First-principles data

formula	space group	system	theory	theoretical band gap [eV]
Mo4C3	R3m	(11-20) surface, 7.5 Å film	DFT-PBEsol	0.00